When an ordered monolayer of the phosphonic acid C11H25O3P (R-PO(OH)2 → RPO3H* + ½ H2, R = undecyl) on clean Al(111) (3.63 molecules per nm², 1 per cell) is calculated with optB88-vdW on rev-vdW-DF2 geometries (remark: not checked against measurements; noisy by about 0.05 eV), the substrate work function before coating is 4.23 eV.
We ran rev-vdW-DF2 on an ordered monolayer of the alcohol C4H10O (R-OH → RO* + ½ H2, R = butyl) on clean Ir(111) (3.93 molecules per nm², 1 per cell) (remark: not checked against measurements) and found that its substrate work function before coating is 5.78 eV.
We ran optB88-vdW on rev-vdW-DF2 geometries on an ordered monolayer of the alkyne C14H26 (R-C≡CH → RCC* + ½ H2, R = dodecyl) on clean Pt(111) (4.28 molecules per nm², 2 per cell) (remark: not checked against measurements; noisy by about 0.05 eV) and found that its substrate work function before coating is 6.00 eV.
We ran BEEF-vdW on rev-vdW-DF2 geometries on an ordered monolayer of the amine C6H7N (R-NH2 → RNH2*, R = phenyl) on pristine Ta-terminated θ-TaN (0001) surface (4.48 molecules per nm², 2 per cell) (remark: not checked against measurements) and found that its substrate work function before coating is 5.25 eV.
When an ordered monolayer of the thiol C12H26S (R-SH → RS* + ½ H2, R = dodecyl) on bare RuAl(110) (5.32 molecules per nm², 2 per cell) is calculated with optB88-vdW on rev-vdW-DF2 geometries (remark: not checked against measurements; r2SCAN+rVV10's magnetism here may be an artefact; noisy by about 0.05 eV), the substrate work function before coating is 4.91 eV.
When an ordered monolayer of the sulfonic acid C6H6O3S (R-SO3H → RSO3* + ½ H2, R = phenyl) on clean Ta(110) (3.72 molecules per nm², 2 per cell) is calculated with optB88-vdW on rev-vdW-DF2 geometries (remark: not checked against measurements; noisy by about 0.05 eV), the substrate work function before coating is 5.00 eV.
When an ordered monolayer of the phosphonic acid C18H39O3P (R-PO(OH)2 → RPO3H* + H*, R = octadecyl, H* on a surface anion) on bare RuO$_{2}$(110) surface (3.4 molecules per nm², 2 per cell) is calculated with rev-vdW-DF2 (remark: not checked against measurements; r2SCAN+rVV10's magnetism here may be an artefact), the substrate work function before coating is 5.68 eV.